{"formula": "the reaction MoCl4* → MoCl3* + Cl* on Mo(110)", "xc": "harmonic transition-state theory on optB88-vdW//rev-vdW-DF2", "remark": "the same calculation in rev-vdW-DF2 missed its lab check on barriers; the barrier may be too low, as DFT didn't follow the whole path; it probably has a faster way to split", "base-10 logarithm of the forward reaction rate constant in s⁻¹ at 200 °C": 10.4, "base-10 logarithm of the forward reaction rate constant in s⁻¹ at 300 °C": 10.9, "base-10 logarithm of the forward reaction rate constant in s⁻¹ at 400 °C": 11.2, "base-10 logarithm of the per-site reverse rate constant in s⁻¹ at 300 °C and unit coverages": 13.1, "log10 of the reaction probability per gas-surface collision at 300 °C": 0.0}
{"formula": "dissociation of adsorbed CH3CH2CH2 into adsorbed CH3CH2CH and adsorbed H on the Ru/Si-terminated (110) surface of CsCl-type RuSi", "xc": "harmonic transition-state theory on optB88-vdW//rev-vdW-DF2", "remark": "the same calculation in rev-vdW-DF2 missed its lab check on barriers", "base-10 logarithm of the forward reaction rate constant in s⁻¹ at 200 °C": 5.3, "base-10 logarithm of the forward reaction rate constant in s⁻¹ at 300 °C": 6.6, "base-10 logarithm of the forward reaction rate constant in s⁻¹ at 400 °C": 7.5, "base-10 logarithm of the per-site reverse rate constant in s⁻¹ at 300 °C and unit coverages": 9.4}